Compound, Symmetry, Case, Functional, Result
BaCa6O(PO4)4, #166, "(11-26) surface, outermost layer a half layer of O, subsurface Ca, O, a half layer of O and O", r2SCAN, "surface relaxation Δz of the outer O atoms (relative to the slab center, outward positive) -0.22 Å"
BiScMoO6, #163, "(11-24) surface, outermost layer O, subsurface O and BiScMoO2", r2SCAN, "surface relaxation Δz of the outer O atoms (relative to the slab center, outward positive) 0.63 Å"
Sr2GaSbO6, #225, "(110) surface, outermost layer a half layer of O, subsurface Sr2GaSbO2", r2SCAN, "surface relaxation Δz of the outer O atoms (relative to the slab center, outward positive) -0.23 Å"
9R-barium ruthenate, -, "(10-11) surface, outermost layer a half layer of BaO, subsurface Ba", r2SCAN, "surface relaxation Δz of the outer O atoms (relative to the slab center, outward positive) -0.25 Å; surface relaxation Δz of the outer Ba atoms (relative to the slab center, outward positive) -0.33 Å"
CaFe2O4-type BaGd2O4, -, "(100) surface, outermost layer a half layer of Ba, subsurface O", r2SCAN, "surface relaxation Δz of the outer Ba atoms (relative to the slab center, outward positive) -0.13 Å"
GdBe13, #226, "(111) surface, outermost layer a half layer of Be, subsurface a half layer of Be, a half layer of Be and 3 Be", r2SCAN, "surface relaxation Δz of the outer Be atoms (relative to the slab center, outward positive) -0.14 Å"
SrLaAuTe2S, #63, "(100) surface, outermost layer SrLaAuTe2S, subsurface SrLaAuTe2S", r²SCAN+rVV10, "surface relaxation Δz of the outer Sr atoms (relative to the slab center, outward positive) -0.24 Å; surface relaxation Δz of the outer S atoms (relative to the slab center, outward positive) 0.03 Å; surface relaxation Δz of the outer La atoms (relative to the slab center, outward positive) -0.20 Å; surface relaxation Δz of the outer Te atoms (relative to the slab center, outward positive) 0.17 Å; surface relaxation Δz of the outer Au atoms (relative to the slab center, outward positive) -0.52 Å"
MgHgS2, #156, "(11-20) surface, outermost layer MgHgS2, subsurface MgHgS2", r2SCAN, "surface relaxation Δz of the outer Hg atoms (relative to the slab center, outward positive) -0.23 Å; surface relaxation Δz of the outer Mg atoms (relative to the slab center, outward positive) -0.57 Å"
GdReB4, Pbam, "(100) surface, ending in B (out of GdReB2) over B, GdReB (out of GdReB2) and B", r2SCAN, "surface relaxation Δz of the outer B atoms (relative to the slab center, outward positive) -0.33 Å"
α-Y2TiO5, -, "(001) surface, outermost layer YO, subsurface O", r2SCAN, "surface relaxation Δz of the outer Y atoms (relative to the slab center, outward positive) -0.14 Å; surface relaxation Δz of the outer O atoms (relative to the slab center, outward positive) 0.04 Å"
La5Cu4As4O4Cl2, #139, "(001) surface, outermost layer Cl, subsurface La", r2SCAN, "surface relaxation Δz of the outer Cl atoms (relative to the slab center, outward positive) 0.05 Å"
V5Te4, #12, "(20-1) surface, outermost layer Te, subsurface V", r2SCAN, "surface relaxation Δz of the outer Te atoms (relative to the slab center, outward positive) 0.06 Å"